Crystal	System	Functional	Remark	Spin-up minus spin-down s-electron count in the atomic PAW sphere [electrons]	Spin-up minus spin-down p occupancy of the atom's PAW sphere [electrons]	l = 2 spin population in the atom's PAW augmentation sphere [electrons]
a-InGaZnO4 (low density, 5.24 g/cc)	In atom (neighbours O at 2.00, 2.18, 2.21 and 2.22 Å; nearest metal In at 3.03 Å; 2.19 Å from the defect) with the most spin in its sphere at an O vacancy (charge +1; the missing O was bonded to 2 In and 2 Zn; nearest metals In at 2.2 Å, Zn at 2.4 Å, In at 2.5 Å, Zn at 2.6 Å and Ga at 3.7 Å)	LAK on r2SCAN geometries	a learned potential made the glass; this form is never the stable one in HSE06	0.079	0.056	0.002